DFT results

We ran r²SCAN on the (11-20) surface of Ba2CdZnO2S2 [P3m1] (10.2 Å film) and found that its electron affinity is 1.9 eV.

When the (100) surface of YScInN3 [P4/nmm] (9.9 Å film) is calculated with r²SCAN, the electron affinity is 3.1 eV.

We ran HSE on a (10-10)-oriented trigonal ZrAl2PbO6 surface [P-3m1] (9.0 Å thick film) and found that its electron affinity is 2.2 eV.

We ran EV93 on a (11-20)-oriented rhombohedral ScYCS surface [R3m] (8.9 Å thick film) and found that its electron affinity is 2.7 eV.

When a (010)-oriented monoclinic PbGe2F6 surface [C2/m] (6.9 Å thick film) is calculated with r²SCAN (remark: doubtful: the cells may differ in a second way, such as a distortion that only some of them made, so their differences needn't come from the stated change), the electron affinity is 2.3 eV.

We ran MS0 on the (010) surface of Ga3AlN2As2 [Cm] (8.9 Å film) and found that its electron affinity is 4.3 eV.

When a (100)-oriented tetragonal ordered CdSe0.5Te0.5 surface [P4/nmm] (4.2 Å thick film) is calculated with PBEsol+D3(BJ), the electron affinity is 4.1 eV.

When the (110) surface of half-Heusler ZrPdGe [F-43m] (4.3 Å film) is calculated with HSE, the electron affinity is 3.5 eV.

When a (010)-oriented orthorhombic VAg2BaS4 surface [I222] (3.5 Å thick film) is calculated with EV93, the electron affinity is 3.8 eV.

We ran r²SCAN on a (010)-oriented orthorhombic tellurium dioxide surface [Fdd2] (13.2 Å thick film) and found that its electron affinity is 2.6 eV.

When a (010)-oriented orthorhombic Cu2SiS2Se surface [Imm2] (22.0 Å thick film) is calculated with mBEEF, the electron affinity is 4.1 eV.

When the (11-20) surface of MgLuAlO4 [R3m] (8.4 Å film) is calculated with r²SCAN, the electron affinity is 1.7 eV.

When the (11-20) surface of Cs2LiIrBr6 [P-3m1] (7.4 Å film) is calculated with LDA, the electron affinity is 3.5 eV.

When a (11-20)-oriented trigonal HgCd3S2Te2 surface [P3m1] (8.7 Å thick film) is calculated with r2SCAN+D3(BJ), the electron affinity is 4.0 eV.

When a (110)-oriented tetragonal CdPb4S5 surface [I4] (12.9 Å thick film) is calculated with HSE, the electron affinity is 2.8 eV.

We ran GGA-PBEsol on a (010)-oriented monoclinic MnCa5P4 surface [Cm] (4.0 Å thick film) (remark: not the ground state) and found that its electron affinity is 2.4 eV.

We ran HSE on a (100)-oriented orthorhombic strontium molybdate surface [Cmcm] (7.6 Å thick film) and found that its electron affinity is 2.7 eV.

We ran HSEsol on the (110) surface of ScSeS [C2/m] (14.5 Å film) and found that its electron affinity is 3.3 eV.

We ran HSE on a (11-20)-oriented trigonal ZnHg2STe2 surface [P3m1] (4.4 Å thick film) and found that its electron affinity is 3.5 eV.

When a two-dimensional crystal of hafnium disulfide is calculated with TM, the electron affinity is 5.0 eV.

When the (100) surface of InAl4PSb4 [I-4] (9.6 Å film) is calculated with HSE, the electron affinity is 4.3 eV.

When the (100) surface of NaIO3 [Pnma] (6.4 Å film) is calculated with HSE, the electron affinity is 2.7 eV.

We ran HSE on the (110) surface of Pb2CdSnTe4 [P4mm] (15.8 Å film) (remark: doubtful) and found that its electron affinity is 4.1 eV.

When v_{Al}^× in a sheet of AlSCl (36-site supercell) is calculated with r²SCAN (remark: doubtful), the electron affinity is 7.0 eV.